crystal & space group & functional & L* & color coordinate a* & b* & chroma C* \\
\hline
monoclinic PtPd6Mo2 & C2/m & r2SCAN & 86 & -1 & -1 & 1 \\
GdAl3C3 & P63/mmc & r2SCAN & 63 & -1 & 3 & 3 \\
Ti8O2N3 & C2/m & r2SCAN & 82 & -1 & 1 & 1 \\
tetragonal Zr2HfMgC & P4/mmm & r2SCAN & 74 & 0.00 & -3 & 3 \\
cubic La3PI3 & I4_132 & r2SCAN+rVV10 & 44 & 3 & -7 & 7 \\
RhBiSb & P21/c & r2SCAN & 79 & -1 & -2 & 2 \\
hexagonal GaIrMg2 & P6_3/mmc & r2SCAN & 77 & -5 & -2 & 5 \\
orthorhombic Ni2La4C5 & Pmm2 & r2SCAN & 70 & -1 & 1 & 2 \\